a-SiO2 slab with 4.1 surface OH per nm², reaction O-[C5H13O2Si]* + MoO2Cl2 → O-MoOCl2(O[C5H13O2Si])* at a full inhibitor layer of trimethoxy(propyl)silane (bound by Si(nPr)(OMe)3 + H* → SiC5H13O2* + CH4O; 2.8 per nm²), supercell area of 1.45 nm² | HSE06-D3(BJ)//r2SCAN+rVV10 (remark: not checked against measurements; one patch of a glass that a learned potential made; the slab has a lower form) | transition-state energy relative to the separated reactants 0.82 eV | activation energy E_a referenced to the adsorbed state 1.30 eV | reaction energy with the products still adsorbed, referenced to the separated reactants -0.35 eV
clean Pt(111), reaction Ru(tmm)(CO)3 → Ru(tmm)(CO)2* + CO* (Ru(tmm)(CO)3 = tricarbonyl(trimethylenemethane)ruthenium) at a full inhibitor layer of ethanol (bound by EtOH → C2H5O* + ½ H2; 4.2 per nm²), supercell area of 1.67 nm² | rev-vdW-DF2//r2SCAN+rVV10 (remark: not checked against measurements; the reference layer relaxed to a lower form; the top may be a constrained point on the way into the layer) | transition-state energy relative to the separated reactants 1.94 eV | TS energy on the inhibited surface relative to that on the uninhibited surface, each at its best site 4.93 eV
clean Ru(0001), reaction RuCp2 → C10H9Ru* + H* (by C-H scission; RuCp2 = bis(cyclopentadienyl)ruthenium), supercell area of 1.01 nm² | r2SCAN+rVV10 (remark: this method missed its lab check on barriers; a higher saddle may lie on the way) | transition-state energy relative to the separated reactants -2.08 eV
clean W(110), reaction Ru(EtCp)2 → Ru(EtCp)* + EtCp* (Ru(EtCp)2 = bis(ethylcyclopentadienyl)ruthenium) at a full inhibitor layer of 3-hexyne (bound by hexyne → C6H9* + ½ H2; 3.4 per nm²), supercell area of 1.48 nm² | r2SCAN+rVV10 (remark: not checked against measurements; from a constrained structure, not a true saddle; its electronic state is in doubt) | transition-state energy relative to the separated reactants 8.43 eV | activation energy E_a referenced to the adsorbed state 9.19 eV | TS energy on the inhibited surface relative to that on the uninhibited surface, each at its best site 11.85 eV